First-principles data

r²SCAN gives Sc2B3C (space group No. 44) a density of 3.94 g/cm³, a cohesive energy of 6.39 eV/atom and a states at Fermi level of 0.169 per eV per atom.
r²SCAN gives YMg3BeB27 (space group No. 8) a density of 2.94 g/cm³, an energy above competing phases of 39 meV/atom and a cohesive energy of 5.83 eV/atom.
r²SCAN predicts that Ti3C2N (space group No. 129) has a density of 5.07 g/cm³, an energy above competing phases of 23 meV/atom, a cohesive energy of 7.00 eV/atom and a states at Fermi level of 0.24 per eV per atom.
r²SCAN predicts that Ca2LaMn2O7 (space group Cmc21) has a density of 5.17 g/cm³, an energy above competing phases of 2 meV/atom, a cohesive energy of 5.78 eV/atom and a states at Fermi level of 0.05 per eV per atom.
r²SCAN gives K2LiGdH6 (space group No. 225) a density of 2.59 g/cm³ and a cohesive energy of 2.45 eV/atom.
When KAgSe (PbFCl type, P4/nmm) is measured, the density is 4.84 g/cm³ (X-ray density, X-ray diffraction). r²SCAN+rVV10 gives KAgSe (space group No. 194) a density of 4.73 g/cm³, an energy above competing phases of -20 meV/atom and a cohesive energy of 3.07 eV/atom.
r²SCAN+rVV10 gives Li3Lu3Pd4Te14 (space group P3m1) a density of 7.36 g/cm³, an energy above competing phases of 59 meV/atom, a cohesive energy of 3.82 eV/atom and a states at Fermi level of 0.31 per eV per atom.
r²SCAN+rVV10 gives Dy3CdO2(BH4)2Br4F (space group No. 143) a density of 5.45 g/cm³ and an energy above competing phases of 37 meV/atom.
r²SCAN predicts that iridium(VI) oxide (space group No. 204) has a density of 8.67 g/cm³, an energy above competing phases of 189 meV/atom, a cohesive energy of 4.44 eV/atom and a states at Fermi level of 0.50 per eV per atom.
r²SCAN gives Cu7Sn6 (space group No. 155) a density of 8.30 g/cm³, an energy above competing phases of 19 meV/atom, a cohesive energy of 3.58 eV/atom and a states at Fermi level of 0.30 per eV per atom.
r²SCAN gives Hf5As2N4 (space group No. 166) a density of 11.07 g/cm³, an energy above competing phases of 166 meV/atom, a cohesive energy of 6.61 eV/atom and a states at Fermi level of 0.23 per eV per atom.
r²SCAN+rVV10 gives HgWSe2 (space group No. 194) a density of 10.00 g/cm³, an energy above competing phases of 26 meV/atom and a cohesive energy of 4.07 eV/atom.
r²SCAN predicts that RhPt2Sn4 (space group No. 166) has a density of 10.98 g/cm³, an energy above competing phases of 32 meV/atom, a cohesive energy of 4.72 eV/atom and a states at Fermi level of 0.34 per eV per atom.
r²SCAN+rVV10 gives CaAgSCl (space group No. 62) a density of 3.79 g/cm³, an energy above competing phases of 76 meV/atom and a cohesive energy of 4.07 eV/atom.
r²SCAN gives Co16OsPt15 (space group No. 123) a density of 15.79 g/cm³, an energy above competing phases of 42 meV/atom, a cohesive energy of 5.37 eV/atom and a states at Fermi level of 0.79 per eV per atom.
r²SCAN+rVV10 gives Ba2In2Se5 (space group No. 15) a density of 5.33 g/cm³ and a cohesive energy of 4.06 eV/atom.
HSE06 predicts that C53O (space group F-43m) has a density of 3.56 g/cm³ and an energy above competing phases of 224 meV/atom.
r²SCAN gives LiZr3Rh2N (space group Fd-3m) a density of 7.76 g/cm³, an energy above competing phases of 63 meV/atom, a cohesive energy of 5.90 eV/atom and a states at Fermi level of 0.45 per eV per atom.
r²SCAN+rVV10 gives Li3B13N13 (space group No. 6) a density of 2.22 g/cm³, an energy above competing phases of 21 meV/atom and a states at Fermi level of 0.04 per eV per atom.
r²SCAN gives CsLuHf2O6 (space group No. 148) a density of 6.32 g/cm³, an energy above competing phases of 69 meV/atom and a cohesive energy of 6.90 eV/atom.
r²SCAN predicts that Mo7TeO24 (space group No. 1) has a density of 4.75 g/cm³, an energy above competing phases of 16 meV/atom and a cohesive energy of 5.34 eV/atom.
r²SCAN predicts that MnFe3As8 (space group No. 10) has a density of 7.14 g/cm³, an energy above competing phases of 7 meV/atom, a cohesive energy of 3.52 eV/atom and a states at Fermi level of 0.20 per eV per atom.
r²SCAN gives Ta3C2 (space group No. 167) a density of 14.73 g/cm³, an energy above competing phases of 61 meV/atom, a cohesive energy of 8.42 eV/atom and a states at Fermi level of 0.50 per eV per atom.
r²SCAN predicts that Pd4TlAs2 (space group No. 166) has a density of 9.55 g/cm³, an energy above competing phases of 100 meV/atom, a cohesive energy of 3.71 eV/atom and a states at Fermi level of 0.50 per eV per atom.
r²SCAN predicts that PZT 75/25 (space group No. 107) has a density of 7.85 g/cm³, an energy above competing phases of 40 meV/atom and a cohesive energy of 6.01 eV/atom.
r²SCANh predicts that LiCa6Cu5BiP5 (space group P-62m) has a density of 4.36 g/cm³ and an energy above competing phases of 61 meV/atom.
r²SCAN gives YNp2 (space group Cmmm) a density of 11.13 g/cm³, a cohesive energy of 4.11 eV/atom and a states at Fermi level of 1.378 per eV per atom.
As measured, Ba3V2O8 (R-3m) has a density of 5.14 g/cm³. r²SCAN gives palmierite-type barium orthovanadate a density of 5.16 g/cm³, an energy above competing phases of -141 meV/atom and a cohesive energy of 6.08 eV/atom.
r²SCAN predicts that WMnIr2 (space group No. 123) has a density of 17.92 g/cm³, a cohesive energy of 6.74 eV/atom and a states at Fermi level of 0.554 per eV per atom.
r²SCAN+rVV10 gives RbY10O10 (space group I4/mmm) a density of 3.85 g/cm³, an energy above competing phases of 85 meV/atom, a cohesive energy of 6.49 eV/atom and a states at Fermi level of 0.36 per eV per atom.
r²SCAN predicts that AgTiIO6 (space group No. 149) has a density of 5.31 g/cm³, an energy above competing phases of 54 meV/atom and a cohesive energy of 4.11 eV/atom.
r²SCAN predicts that Zr6GeTa2O18 (space group No. 15) has a density of 6.46 g/cm³ and an energy above competing phases of 31 meV/atom.